Ir(111), with a quarter layer of O in fcc hollows (2×2), N atom (bonded to 2 H and C, and to Ir of the surface) of intact adsorbed aniline, coverage 0.98 per nm² | r²SCAN on r²SCAN+rVV10 geometries (remark: a bond of the surface opens) | initial-state Bader charge of N (no core hole) -1.16 e | Bader charge of N with the core hole (hole charge included) -1.28 e | Bader electrons gained by the adsorbate upon core-hole creation (overestimates the charge transfer) 0.69
clean TiN(100) surface after uptake of 8.4 H atoms/nm², reaction 1/2 H2(g) → H(surface), 0.71 nm² cell | rev-vdW-DF2//r²SCAN+rVV10 (remark: not checked against measurements; a rebuilt layer, which a real surface needn't reach) | mean reaction energy between zero coverage and this coverage 0.06 eV | mean differential reaction energy over the coverage step from 5.6 per nm² to this coverage -0.14 eV